Computed values

AlHBr [C2/m], on the lattice of InHBr
functional: HSE
calculated smallest direct gap: 2.325 eV